| formula | symmetry | theory | volume per atom [Å^3/atom] |
|---|---|---|---|
| CaLa₂Al₂ | Cmmm | DFT (r2SCAN) | 32.6 |